First-principles data

compound, space group, functional, result
CoCm7Cl12, R-3, r2SCAN+U+rVV10, nearest neighbours (Co–Cm) 2.62 Å; nearest neighbours (Cm–Cl) 2.75 Å
Ca3CoAl4O10, Pca2_1, r2SCAN+U, nearest neighbours (Al–O) 1.73 Å; nearest neighbours (Co–O) 1.93 Å; nearest neighbours (Ca–O) 2.31 Å